First-principles data

compound; space group; case; method; remark; result
SnGeBi₄Te₈; -; point defect Sb(Bi) (site 1 of 2) in a sheet, 12.5% Sb substitution; r2SCAN+SOC; -; ionization energy 4.97 eV
La8AuZn2; P-1; -; PBEsol; -; density of states within about 0.4 eV of the Fermi level 1.133 states/eV per atom
δ′-Ti2N; I41/amd; Nb substituting for Ti, 1 in 20; HISS; -; density of states within about 0.4 eV of the Fermi level 0.300 states/eV per atom
orthorhombic U₂CrN₃; No. 71; point defect S(N) (next to 2 Cr), 16.7% S substitution; r2SCAN+SOC; doubtful; "density of states within about 0.4 eV of the Fermi level 0.831 states/eV per atom; net spin moment of the cell 4.123 μB; largest spin moment on one atom 1.826 μB; largest orbital moment on one atom, in size 1.068 μB"
monoclinic Pt₅Pd₂Zn; No. 12; neutral point defect Vac(Pd), 32-atom cell, μ_i = μ_i(pure element); r²SCAN; -; formation energy 1.33 eV
In3Ga2AsSb4; Cm; (010) surface, 4.4 Å film; HSE06; -; ionization energy 5.25 eV
Sc2TiO5; Cmcm; (001) surface, 10.0 Å film; HSE06; -; calculated band gap 5.26 eV
Sc2AsSe; P4/mmm; neutral Ar interstitial, 32-atom cell, from the pure elements; PBEsol; -; formation energy 7.62 eV